Simulation summary

1. clean Ir(111), ordered monolayer of the phosphonic acid C8H19O3P (R-PO(OH)2 → RPO3* + H2, R = octyl), 4.49 molecules per nm², 2 per cell: r²SCAN+rVV10 on rev-vdW-DF2 geometries (remark: not checked against measurements) Φ<sub>bare</sub> 5.64 eV